Q: What does PET-OMAD-S (machine-learned potential) give for NiAs-type MgS (P63/mmc)?
A: The energy difference ΔE with respect to the zincblende phase is -49.21 meV atom⁻¹.

Q: What does MACE-MPA-0 (machine-learned potential) give for hexagonal Co1 N1 (P-6m2)?
A: The energy difference ΔE with respect to the zincblende phase is 269.8 meV atom⁻¹.